ScGaO3 in C2/m
functional: r2SCAN0
magnetization M: 0.00 Bohr magnetons per atom

GeTe2 in R-3m
functional: optB86b-vdW
magnetization M: 0.00 Bohr magnetons per atom

Pd2NiTe2 in Ibam
functional: r²SCAN
magnetization M: 0.00 Bohr magnetons per atom

Be4Pt5Na in Pmmm
functional: r²SCAN
magnetization M: 0.00 Bohr magnetons per atom

Rb2KCrCl6 in Fm-3m
functional: HSE06
remark: the magnetic order is undecided
magnetization M: 0.00 Bohr magnetons per atom

Pt3Bi2S2 in I213
functional: r²SCAN
magnetization M: 0.00 Bohr magnetons per atom

Nb5Ga3 in I4/mcm
functional: GGA-PBEsol
magnetization M: 0.00 Bohr magnetons per atom

In2CuAsTe2 in Imm2
functional: r2SCAN+rVV10
magnetization M: 0.00 Bohr magnetons per atom